HCOO* on dmpd-precovered Ru(10-15) (1.2 dmpd/nm²), 1.69 nm² cell, dmpd: 2,4-dimethylpentadienyl; r²SCAN+rVV10//rev-vdW-DF2 (remark: the same calculation in rev-vdW-DF2 missed its lab check on clean surfaces; the clean surface's cell may differ in width); weakening of adsorption relative to the clean surface (positive if weaker): 0.14 eV
NH2NH adsorbed on the Mo(321) surface with 1.8 preadsorbed acetylacetonate ligands per nm², 1.67 nm² cell, acac: acetylacetonate; optB88-vdW//rev-vdW-DF2 (remark: the same calculation in rev-vdW-DF2 missed its lab check on clean surfaces; the layer has a lower arrangement that the search missed; the clean surface's cell may differ in width); weakening of adsorption relative to the clean surface (positive if weaker): 0.13 eV
adsorbed (CH3)2NNH2 on Me-amd-precovered (2.5 nm⁻²) Rh(111), 1.57 nm² cell, Me-amd: N,N'-dimethylacetamidinate; RPBE//rev-vdW-DF2 (remark: the same calculation in rev-vdW-DF2 missed its lab check on clean surfaces; the clean surface's cell may differ in width); weakening of adsorption relative to the clean surface (positive if weaker): 1.42 eV
(CH3)2NNH2 adsorbed on the Ir(111) surface with 3.1 preadsorbed acetylacetonate ligands per nm², 1.61 nm² cell, acac: acetylacetonate; r²SCAN+rVV10//rev-vdW-DF2 (remark: the same calculation in rev-vdW-DF2 missed its lab check on clean surfaces; the layer has a lower arrangement that the search missed; the search may have missed a lower arrangement of the layer; the clean surface's cell may differ in width; it binds differently on the clean surface); weakening of adsorption relative to the clean surface (positive if weaker): 1.67 eV